| crystal | symmetry | theory | remark | mixing enthalpy with respect to I-4 Ag2LiPO4 and I-4 Au2LiPO4 [meV per atom] |
|---|---|---|---|---|
| AgAuLiPO4 | I-4, No. 82 | vdW-DF3-opt1 | doubtful: the cell and its end members may not have kept one structure | 2.705 |